Computed values

O14S2Sm2Te2Zn in P-1 by HSE06 (remark: 4f levels left out) => computed Eg 5.84 eV
NaBa4Sc2B8O18ICl2 in P42nm by r2SCAN => computed Eg 5.11 eV
lead metatantalate in Pm by HSE06 => computed Eg 4.15 eV
O12Sr9Y2 in P-3m1 by r2SCAN+rVV10 => computed Eg 3.67 eV
Au3Sb4Y3 in I-43d by r2SCAN+rVV10 => computed Eg 0.78 eV
Be2Cl2CsI4Li in P1 by GW (G₀W₀@r2SCAN) => computed Eg 6.73 eV
CoGePa in Pnma by HSE06 => computed Eg 0.49 eV
hafnium carbodiimide in Pbcn, start: r²SCAN by GW (G₀W₀@r2SCAN) => computed Eg 4.89 eV
Mg5CdS6 in C2/m by DD-r2SCANH with spin-orbit coupling => computed Eg 3.79 eV
Be7Cd2Te10Zn in P-4m2 by r2SCAN+rVV10 => computed Eg 1.89 eV
arsenic(III) sulfide in P-3m1 by HSE06 => computed Eg 1.35 eV [lab value: As2S3 (amorphous, glass): band gap 2.4 eV (approximate value)]
BaCa2Ge2N6Sr2 in C2/m by HSE06 => computed Eg 3.07 eV
AlN in P6122 by an optimally tuned hybrid => computed Eg 2.79 eV [lab value: AlN (2H, P63mc): band gap 6.2 eV (300 K)]
ZrRhAs in F-43m by HSE06 => computed Eg 1.72 eV
AgCuO2 in P2/m by r2SCAN+U => computed Eg 0.00 eV
CoGa in R-3 by r2SCAN => computed Eg 0.00 eV